DFT results

At the DFT (PBE) level, Al4P3N in P-43m (remark: doubtful) shows an electron effective mass of 0.22 m₀.